Calculated properties

Compound	Space group	System	Functional	Magnetization integrated within the sphere around each topmost Cr atom [μ_B]
CrNiB3	Cmcm, no. 63	(010)-oriented surface, terminated by Ni over B	r²SCAN	1.68